First-principles data

triclinic MgZnSeS (P1), -2.4% (001) biaxial strain
functional: PBEsol
low-frequency dielectric constant: 10.1